## In4N3As (space group Cm)
DFT (PBE) results
remark: doubtful: it includes the strain energy of another functional's geometry
E_f: 0.21 eV per atom

## C11b niobium disilicide (space group I4/mmm, No. 139), neutral silicon vacancy, Si-rich limit, 27-atom supercell
DFT-LDA results
E_f: 3.19 eV